C adatom on the Rh(111) surface with an initial CO areal density of 6.0 nm⁻², simulation cell of 1.01 nm² in the surface plane by rev-vdW-DF2 -> minimum bond length from adsorbed-species carbon to surface rhodium 1.87 angstrom